Simulation summary

Within r2SCAN, amorphous La₂O₃–TiO₂ (78.6 mol% La₂O₃, 21.4 mol% TiO₂) (remark: a learned potential made the glass) is found to have a zero-frequency dielectric constant of 26.7.
amorphous Ta73W27 oxide was studied in r2SCAN with HSE06's shift (remark: a learned potential made the glass), where its computed Tauc gap energy E_T equals 4.15 eV and its refractive index at 633 nm equals 2.063.
Within r2SCAN+rVV10, amorphous Ge₄₆As₅Sb₁₉Te₃₀ (at.%) (remark: a learned potential made the glass) is found to have a material density of 5.570 g/cm3, an elastic modulus of 36.6 GPa, a ⟨CN⟩ of 3.23, a mean bond distance of 2.655 Å and a per-atom formation energy of 0.100 eV per atom.
Within r2SCAN, amorphous Si69La18Zr13 oxynitride with 58% N (remark: a learned potential made the glass) is found to have a zero-frequency dielectric constant of 13.1.
amorphous Si77B14Y9 oxynitride with 47% N was studied in r2SCAN with HSE06's shift (remark: a learned potential made the glass), where its computed Tauc gap energy E_T equals 4.89 eV and its refractive index at 633 nm equals 1.788.
amorphous ZnO–GeO₂–WO₃–In₂O₃ (40.4 mol% ZnO, 31.9 mol% GeO₂, 21.3 mol% WO₃, 6.4 mol% In₂O₃) was studied in r2SCAN with HSE06's shift (remark: a learned potential made the glass), where its computed Tauc gap energy E_T equals 3.92 eV and its refractive index at 633 nm equals 1.913.
Within r2SCAN, amorphous Mo₃₈W₁₂Co₁₀B₄₀ (at.%) (remark: a learned potential made the glass) is found to have a material density of 10.07 g/cm3, a ⟨CN⟩ of 11.3, a mean bond distance of 2.518 Å and a per-atom formation energy of -0.0714 eV per atom.
Within r2SCAN with HSE06's shift, amorphous Ge43Si15Sb7S35 (remark: a learned potential made the glass; this method failed a lab check: Tauc gap, between like materials) is found to have a computed Tauc gap energy E_T of 0.923 eV.